DFT results

tetragonal BaAg3Sn (100) (I4mm), film thickness 5.0 Å
functional: r2SCAN+rVV10+SOC
remark: doubtful: it includes the strain energy of another functional's geometry
surface energy γ: 0.9 J m-2

orthorhombic Zn3In2Ge3N8 (Cmm2), neutral Ge interstitial (Ge_i), 32-atom host supercell, chemical potentials taken from the elemental phases
functional: DFT-PBEsol
ΔEf: 3.3 eV

ε-InSe, Ru-on-Se substitution (Ru_Se) (site 1 of 2), 1 of 16 replaced
functional: rVV10
remark: doubtful: the run may have ended in a false, metastable or unconverged electronic or spin state
substitutional energy: 3.9 eV

orthorhombic Pb2SnS3 (010) (Pmmn), film thickness 12.4 Å
functional: HSEsol
calculated lowest direct bandgap: 1.123 eV